According to r2SCAN+rVV10, an W adatom on W(110) has an adatom–W bond length (shortest) at the most stable site of 2.45 angstrom, a vertical distance above the outermost atom of the clean surface, at the minimum-energy site of 1.83 angstrom, a Bader charge in the most favourable adsorption site of -0.21 e and an unsigned Hirshfeld spin moment of the adatom in its ground-state adsorption site of 0.00 μB.